r2SCAN+D3(BJ) run on trigonal WVS3Se in P3m1, (0001) plane strained biaxially by +0.5% finished: εzz (z normal to the (0001) plane) = -0.197 %
r2SCAN run on CaMg2Bi2 in P-3m1, +0.75% biaxial strain in the (0001) plane finished: εzz (z normal to the (0001) plane) = -0.440 %
r2SCAN run on trigonal In5AlAs2Sb4 in P3m1, (0001) plane strained biaxially by +2% finished: εzz (z normal to the (0001) plane) = -1.114 %
r2SCAN run on hexagonal MnAl5 in P-62m, (0001) plane strained biaxially by +1% finished: εzz (z normal to the (0001) plane) = -0.491 %
r2SCAN run on rhombohedral Mg2SeTe in R-3m, (0001) plane strained biaxially by -2.4% finished: εzz (z normal to the (0001) plane) = 1.332 %
r2SCAN run on rhombohedral RbK2LaBr6 in R3, (0001) plane strained biaxially by +0.5% finished: εzz (z normal to the (0001) plane) = -0.700 %
r2SCAN run on delafossite AgAlO2 in R-3m, (0001) plane strained biaxially by +1.6% finished: εzz (z normal to the (0001) plane) = -0.429 %
r2SCAN run on hexagonal perovskite Ba5Ta4O15, (0001) plane strained biaxially by +2% finished: εzz (z normal to the (0001) plane) = -1.409 %